crystal  system  theory  remark  molar sublimation entropy Δ_subS_m(298 K, 1 bar) [J/(mol K)]
solid C18H45B3N6 (SMILES CC(C)N(B1NB(N(C(C)C)C(C)C)NB(N(C(C)C)C(C)C)N1)C(C)C)  molecular crystal, sp. gr. Cc, 2 formula units per primitive cell (half the conventional C-centred cell)  rev-vdW-DF2  this method missed its lab check on differences between like compounds; probably too high, as the crystal has no thermal expansion or disorder  253
crystal-to-vapor transition 1/2 Mo2Cl10 → MoCl5  molecular crystal, space group P21/c, Z = 4 in the primitive cell  rev-vdW-DF2  this method missed its lab check on differences between like compounds; probably too high, as the crystal has no thermal expansion or disorder; the crystal's vibrations may need more k-points; the crystal's electronic state is unsure  189
solid Pt(cod)(Me)Br  molecular lattice, space group P212121, primitive-cell Z = 4  rev-vdW-DF2  this method missed its lab check on differences between like compounds; probably too high, as the crystal has no thermal expansion or disorder  197
solid Cr(C11H14)(CO)3 (C11H14 has SMILES CC1Cc2ccccc2C1C)  molecular crystal, space group P212121, 4 formula units per primitive cell  rev-vdW-DF2  this method missed its lab check on differences between like compounds; probably too high, as the crystal has no thermal expansion or disorder  225
solid Mo(dmamp)2(NtBu)2  hypothetical molecular crystal isostructural with its tungsten counterpart, space group P-1, 2 formula units per primitive cell  rev-vdW-DF2  this method missed its lab check on differences between like compounds; probably too high, as the crystal has no thermal expansion or disorder  253
solid Fe(C14H8F6) (C14H8F6 has SMILES FC1(F)C(F)(F)C(F)([c-]2cccc2)C1(F)[c-]1cccc1)  molecular crystal, space group P21/c, Z = 4 in the primitive cell  rev-vdW-DF2  this method missed its lab check on differences between like compounds; probably too high, as the crystal has no thermal expansion or disorder  207
sublimation 1/2 Ga2(C4H11OSi)2(CH2SiMe3)4(s) → GaC12H33OSi3(g) (C4H11OSi has SMILES C[Si](C)(C)C[O-], CH2SiMe3 has SMILES C[Si](C)(C)[CH2-])  molecular crystal, space group P-1, Z = 2 in the primitive cell  rev-vdW-DF2  this method missed its lab check on differences between like compounds; probably too high, as the crystal has no thermal expansion or disorder  276